Within r²SCAN+D4, an atomically thin sheet of BiSbTe3 (R3m) (number of layers: 1) is found to have a cleavage energy of 0.26 J m-2. the Si2CGe (11-20) surface (R3m) (film thickness 6.6 Å) was studied in LDA, where its E_vac − EF equals 4.72 eV.